DD-PBE0 predicts that the N_O defect in melt-quenched amorphous InGaZnO4 (quench rate: 3 K/ps) (at an O site originally bonded to Ga at 1.88 Å, Zn at 2.02 Å, Zn at 2.10 Å, In at 2.29 Å) (remark: a learned potential made the glass; not checked against measurements, and a related check on crystals missed; one site in one model) has a ΔE_rxn of O vacancy filling (½N2 reference, charge 0 → -1, EF = EC, negative when favored) of -0.58 eV and a ΔE_rxn of O vacancy filling (½N2 reference, charge +2 → -1, EF = EC, negative when favored) of -0.96 eV.